compound, symmetry, system, theory, remark, result, lab value
SnIn₂Cd₂Sr₈Si₃, "Fmm2, #42", -, r²SCAN, -, formation enthalpy -0.50 eV atom⁻¹, -
(100)-oriented GdFeO3-type MnBiO₃ surface, -, 5.6 Å thick film, HISS, doubtful: this k-mesh is coarse for a metal, conduction band minimum below the vacuum level 4.18 eV, -
Ca₃SeC₃, "P6̄m2, #187", -, r²SCAN+D3(BJ)-ATM, -, volume per atom 18.7 Å^3/atom, -
(001)-oriented AlV₈Ge₂ surface, "C2/m, #12", 11.2 Å thick film, r²SCAN+D3(BJ)-ATM, doubtful, highest spin magnetic moment among all atomic sites 2.373 Bohr magnetons, -
(110)-oriented PbZrO₄ surface, "I4₁/a, #88", 7.4 Å thick film, WC, doubtful: it includes the strain energy of another functional's geometry, surface energy 1.19 J m⁻², -
A15 AlNb₃, "Pm3̄n, #223", -, r²SCAN+rVV10, -, DOS within ~0.4 eV of EF 1.181 states/eV per atom, -
8H-ZnS, -, "Ru_Zn defect (site 2 of 4), 1 out of 24", HSE, doubtful, calculated widest DOS gap near the Fermi level EF 0.769 eV, "undoped ZnS (8H, P63mc): band gap 3.83 eV"
Pd4Cu3In2, C2/m, "(010) surface, 8.1 Å film", HISS, -, electron work function 4.45 eV, -
ZnMgSeTe, "R3m, #160", "Sb_Se defect, 1 out of 7", r²SCAN, -, substitution energy E_sub 3.21 eV, -
CuCoY₄S₂, "Pm, #6", -, r²SCAN, -, volume per atom 21.1 Å^3/atom, -
Bi₃In₄SbS₈, "R3̄m, #166", -, r²SCAN, -, volume per atom 25.6 Å^3/atom, -
Sc2Ir3Rh3B4, P2/m, "Ru substituting for Ir (site 1 of 2), 1 in 6", GGA-PBEsol, -, DOS within ~0.4 eV of EF 0.370 states/eV per atom; spin polarisation in the vicinity of the Fermi level 6.11 %; highest spin magnetic moment among all atomic sites 0.154 Bohr magnetons, -